Simulation summary

1. wurtzite AlN with Be on 12.5% of the cation sites and Zr on 12.5% of the cation sites, stress-free, one quasi-random Al36Be6Zr6N48 cell: r²SCAN+rVV10 average bond length of Be 1.816 Å